Q: What does r2SCAN, with faces that a learned potential relaxed and DFT didn't give for TiTa3S6 (space group P6322)?
A: The formation energy of a 5 nm particle, from slabs that a learned potential relaxed and DFT didn't is -1.182 eV per atom.

Task: estimate the r²SCAN result for a (118) slab of CaPd4Al (space group I4/mmm).
Answer: surface energy 1.3 J/m²

Q: What does r²SCAN give for a (011) slab of LuCuS2 (space group Pnma) (remark: perhaps lowered by a distortion)?
A: The surface energy is 0.6 J/m².

Q: What does HSE06 give for ordered KTa0.5Nb0.5Te2 (space group P-6m2)?
A: The computed band gap is 0.9 eV.